{"compound": "GeTaCSn", "space_group": "P3m1, No. 156", "method": "GGA-PBEsol", "volume per atom [Å3/atom]": 19.0}
{"compound": "Sr2ZrPbO6", "space_group": "P4/mmm, No. 123", "method": "SevenNet-l3i5 (machine-learned potential)", "wavenumber of the lowest-lying optical phonon at the Brillouin zone centre (negative if imaginary) [cm⁻¹]": -88.05}